When the neutral vanadium vacancy (Vac_{V}) in B3 V1 (space group No. 12) (24-atom supercell) is calculated with r2SCAN, the average outward displacement of the defect's nearest neighbors is -0.043 Å and the maximum host-atom displacement Δr_max is 0.099 Å.

When a neutral Au-on-K antisite (site 3 of 3) in RbK3Au2P2 (space group Pm) (32-atom cell) is calculated with r2SCAN, the average outward displacement of the defect's nearest neighbors is -0.116 Å and the maximum host-atom displacement Δr_max is 0.663 Å.

We ran r2SCAN on the neutral As vacancy (V_{As}) (site 2 of 3) in As5 Ga7 P2 (space group No. 119) (28-atom supercell) and found that its average outward displacement of the defect's nearest neighbors is -0.175 Å and its maximum host-atom displacement Δr_max is 0.993 Å.

When the neutral F vacancy (V_{F}) (site 3 of 6) in Au1 F12 Sb2 (space group No. 2) (30-atom supercell) is calculated with r2SCAN+D3(BJ), the average outward displacement of the defect's nearest neighbors is 0.049 Å and the maximum host-atom displacement Δr_max is 0.277 Å.

When a neutral Nb antisite on the Te site (Nb_{Te}) in Ag3 Nb1 Se2 Te2 (space group No. 35) (32-atom supercell) is calculated with r2SCAN, the average outward displacement of the defect's nearest neighbors is -0.595 Å and the maximum host-atom displacement Δr_max is 1.770 Å.

When the neutral Te vacancy (V_{Te}) in Fe1 P1 Te1 (space group No. 14) (36-atom supercell) is calculated with r2SCAN, the average outward displacement of the defect's nearest neighbors is 0.124 Å and the maximum host-atom displacement Δr_max is 0.254 Å.

We ran r2SCAN on a neutral In-on-Zn antisite in Ca3Au4Zn2In2 (space group P-3m1) (33-atom cell) and found that its average outward displacement of the defect's nearest neighbors is 0.061 Å and its maximum host-atom displacement Δr_max is 0.132 Å.

We ran r2SCAN on a neutral Pb vacancy (site 4 of 6) in Pb3S2Se (space group Cm) (36-atom cell) and found that its average outward displacement of the defect's nearest neighbors is 0.098 Å and its maximum host-atom displacement Δr_max is 0.609 Å.

When the neutral Y vacancy (V_{Y}) (site 2 of 3) in La3 S8 Y5 (space group No. 166) (32-atom supercell) is calculated with r2SCAN, the average outward displacement of the defect's nearest neighbors is 0.100 Å and the maximum host-atom displacement Δr_max is 0.125 Å.

When the neutral N vacancy (V_{N}) (next to 6 Hf) in Hf4 In2 N7 Sc1 (space group No. 12) (28-atom supercell) is calculated with r2SCAN, the average outward displacement of the defect's nearest neighbors is 0.050 Å and the maximum host-atom displacement Δr_max is 0.104 Å.

When the neutral Ge vacancy (Vac_{Ge}) (next to 2 Ge and 8 Ta) in Ge3 Ta4 V1 (space group No. 15) (32-atom supercell) is calculated with r2SCAN, the average outward displacement of the defect's nearest neighbors is -0.077 Å and the maximum host-atom displacement Δr_max is 0.153 Å.

We ran r2SCAN on a neutral Hf-on-Ti antisite in Hf2Ti2CN3 (space group P4/mmm) (32-atom cell) and found that its average outward displacement of the defect's nearest neighbors is 0.021 Å and its maximum host-atom displacement Δr_max is 0.040 Å.

When the neutral Ru vacancy (V_{Ru}) in Co1 Ir2 Ru1 (space group No. 119) (32-atom supercell) is calculated with r2SCAN, the average outward displacement of the defect's nearest neighbors is -0.020 Å and the maximum host-atom displacement Δr_max is 0.034 Å.

We ran r2SCAN+D3(BJ) on a neutral Se vacancy (site 2 of 3) in TaMo2S3Se3 (space group Cm) (27-atom cell) and found that its average outward displacement of the defect's nearest neighbors is -0.026 Å and its maximum host-atom displacement Δr_max is 0.084 Å.

We ran r2SCAN on the neutral Al vacancy (V_{Al}) (site 1 of 4) in Al4 In2 P5 Sb1 (space group No. 156) (36-atom supercell) and found that its average outward displacement of the defect's nearest neighbors is -0.273 Å and its maximum host-atom displacement Δr_max is 0.346 Å.

When a neutral Fe-on-In antisite in Fe6ZnInN2 (space group Fm-3m) (40-atom cell) is calculated with PBEsol, the average outward displacement of the defect's nearest neighbors is -0.067 Å and the maximum host-atom displacement Δr_max is 0.067 Å.

We ran r2SCAN on the neutral Se vacancy (V_{Se}) in As1 Se3 Tl3 (space group No. 160) (28-atom supercell) and found that its average outward displacement of the defect's nearest neighbors is -0.636 Å and its maximum host-atom displacement Δr_max is 0.680 Å.

We ran r2SCAN on the neutral O vacancy (V_{O}) (site 1 of 3) in C1 O5 Ti4 (space group No. 2) (30-atom supercell) and found that its average outward displacement of the defect's nearest neighbors is 0.117 Å and its maximum host-atom displacement Δr_max is 0.128 Å.

When the neutral Zn vacancy (V_{Zn}) in Ir3 Zn1 (space group No. 187) (36-atom supercell) is calculated with r2SCAN, the average outward displacement of the defect's nearest neighbors is -0.046 Å and the maximum host-atom displacement Δr_max is 0.099 Å.

When the neutral H vacancy (V_{H}) (1-fold site) in Ca1 Cs2 H4 (space group No. 139) (35-atom supercell) is calculated with r2SCAN, the average outward displacement of the defect's nearest neighbors is 0.074 Å and the maximum host-atom displacement Δr_max is 0.083 Å.

When a neutral Sr vacancy in Sr2CaZn3Sn4 (space group P-4m2) (30-atom cell) is calculated with r2SCAN, the average outward displacement of the defect's nearest neighbors is -0.015 Å and the maximum host-atom displacement Δr_max is 0.156 Å.

When the neutral Br vacancy (V_{Br}) (site 4 of 7) in Bi2 Br7 Cs1 (space group No. 2) (40-atom supercell) is calculated with HSE06, the average outward displacement of the defect's nearest neighbors is -0.138 Å and the maximum host-atom displacement Δr_max is 0.358 Å.

When the neutral Sr vacancy (V_{Sr}) in Ag1 Cr1 Se3 Sr1 (space group No. 11) (24-atom supercell) is calculated with r2SCAN, the average outward displacement of the defect's nearest neighbors is 0.007 Å and the maximum host-atom displacement Δr_max is 0.222 Å.

When a neutral Sc vacancy (next to 8 Mg and 4 Sc) in Mg3Sc4Hf (space group P4/mmm) (32-atom cell) is calculated with r2SCAN, the average outward displacement of the defect's nearest neighbors is -0.043 Å and the maximum host-atom displacement Δr_max is 0.075 Å.